{"compound": "WYN2", "space_group": "Pnma", "system": "(001) surface, 15.6 Å film", "method": "r2SCAN+D3(BJ)-ATM", "remark": "doubtful", "work function φ [eV]": 4.29}
{"compound": "MgLa2Ga2", "system": "(100) film, about 8 Å thick (on the ordered crystal's own axes)", "method": "vdW-DF-cx", "work function φ [eV]": 3.07}